Simulation summary

formula, space group, method, remark, mixing energy relative to KLiSnS2 and CsLiSnS2 in the C2/m structure [meV per atom]
ordered Cs0.5K0.5LiSnS2, "Cm, monoclinic", N12, doubtful: it includes the strain energy of another functional's geometry, 9.917